Crystal & Space group & Case & Method & Result \\
\hline
Ba$_{2}$Pd$_{3}$AgIn$_{4}$ & C222 & neutral Pd vacancy ($\mathrm{V_{Pd}}$) (4-fold site), simulation box of 30 atoms & AM05 & density of states within about 0.4 eV of the Fermi level 0.622 states/eV per atom \\
Ti$_{4}$BTe$_{2}$ & I4/m & - & HSEsol & density of states within about 0.4 eV of the Fermi level 0.627 states/eV per atom \\
FeCo$_{5}$Pt$_{6}$ & P4/mmm & - & AM05 & density of states within about 0.4 eV of the Fermi level 1.087 states/eV per atom; spin polarisation near the Fermi level -57.14 %; largest spin moment on one atom 2.893 μB \\
Y$_{3}$Au$_{7}$Ga$_{4}$ & P$\bar{1}$ & neutral Y vacancy ($\mathrm{V_{Y}}$) (site 1 of 2), simulation box of 28 atoms & HSE06 & density of states within about 0.4 eV of the Fermi level 0.380 states/eV per atom \\
Ni$_{3}$In$_{7}$ & Im$\bar{3}$m & Pb substitutional on In ($\mathrm{Pb_{In}}$) (4-fold site), 1/28 substitution & r2SCAN & density of states within about 0.4 eV of the Fermi level 0.261 states/eV per atom \\
YScGa & P4/nmm & neutral antisite Ga on the Y sublattice ($\mathrm{Ga_{Y}}$), simulation box of 24 atoms & r2SCAN & density of states within about 0.4 eV of the Fermi level 0.914 states/eV per atom \\
Sc$_{8}$C$_{3}$N & R$\bar{3}$m & - & r²SCAN+D3(BJ)-ATM & density of states within about 0.4 eV of the Fermi level 0.576 states/eV per atom \\
WMoSiGe3 & Cm & neutral Ge vacancy (next to 3 Ge, 3 Mo, 2 Si and 2 W), 36-atom cell & rMS-RPBEl & density of states within about 0.4 eV of the Fermi level 0.344 states/eV per atom \\
SrAuZnGa$_{2}$ & I$\bar{4}$m2 & neutral Au vacancy ($\mathrm{V_{Au}}$), simulation box of 25 atoms & HSE06 & density of states within about 0.4 eV of the Fermi level 0.381 states/eV per atom \\
Ba$_{3}$LaTa$_{2}$O$_{9}$ & P$\bar{3}$m1 & - & r2SCAN & density of states within about 0.4 eV of the Fermi level 0.215 states/eV per atom \\
Sc$_{3}$Se & Pnma & neutral Se vacancy ($\mathrm{V_{Se}}$), simulation box of 32 atoms & r2SCAN & density of states within about 0.4 eV of the Fermi level 1.039 states/eV per atom \\
Ti$_{2}$Rh$_{9}$Cu & P4/mmm & neutral Rh vacancy ($\mathrm{V_{Rh}}$) (site 4 of 4), simulation box of 48 atoms & r²SCAN+SOC & density of states within about 0.4 eV of the Fermi level 0.886 states/eV per atom \\
LaPt$_{4}$Ni & P$\bar{3}$1m & neutral Pt vacancy ($\mathrm{V_{Pt}}$) (8-fold site), simulation box of 36 atoms & vdW-DF-cx & density of states within about 0.4 eV of the Fermi level 0.814 states/eV per atom \\
NpRh$_{2}$Ge$_{2}$ & I4/mmm & Si substitutional on Ge ($\mathrm{Si_{Ge}}$), Si doping level: 10% & PBEsol & density of states within about 0.4 eV of the Fermi level 1.654 states/eV per atom; spin polarisation near the Fermi level 69.66 %; net spin moment of the cell 20.74 μB; largest spin moment on one atom 3.620 μB \\
ordered LaGa$_{0.5}$Al$_{3.5}$ & P4mm & neutral Ga interstitial ($\mathrm{Ga_{i}}$), simulation box of 30 atoms & r2SCAN & density of states within about 0.4 eV of the Fermi level 0.456 states/eV per atom \\
Ge$_{3}$SiC & C2/m & P substitutional on C ($\mathrm{P_{C}}$), 1/6 substitution & r2SCAN & density of states within about 0.4 eV of the Fermi level 0.083 states/eV per atom \\
Pd$_{6}$AgBi & P4/mmm & - & HISS & density of states within about 0.4 eV of the Fermi level 0.402 states/eV per atom \\
Sc$_{3}$Ru$_{2}$Ni & P4/mmm & - & v2-sregTM & density of states within about 0.4 eV of the Fermi level 0.536 states/eV per atom \\
IrAgCu$_{2}$Al$_{4}$ & P3m1 & neutral interstitial O ($\mathrm{O_{i}}$), simulation box of 32 atoms & PBEsol & density of states within about 0.4 eV of the Fermi level 0.268 states/eV per atom \\
CaMg$_{5}$Y$_{4}$ & P4/mmm & neutral antisite Y on the Mg sublattice ($\mathrm{Y_{Mg}}$) (site 1 of 3), simulation box of 40 atoms & r2SCAN & density of states within about 0.4 eV of the Fermi level 0.985 states/eV per atom \\
half-Heusler MnPtSn & - & - & r2SCAN & density of states within about 0.4 eV of the Fermi level 0.525 states/eV per atom; spin polarisation near the Fermi level -18.48 %; shear modulus (Hill average) 31.74 GPa; Young's modulus (Hill average) 87.20 GPa; elastic constant C11 150.0 GPa; elastic constant C12 97.67 GPa \\
La$_{3}$PdPtGe$_{2}$ & C2/c & - & SG4 & density of states within about 0.4 eV of the Fermi level 0.855 states/eV per atom \\
Ba$_{2}$Nb$_{5}$O$_{9}$ & P4/mmm & - & r2SCAN & density of states within about 0.4 eV of the Fermi level 0.175 states/eV per atom \\
HfIrGa$_{5}$ & P4/mmm & Ge substitutional on Ga ($\mathrm{Ge_{Ga}}$) (12-fold site), Ge doping level: 10% & r2SCAN & density of states within about 0.4 eV of the Fermi level 0.346 states/eV per atom \\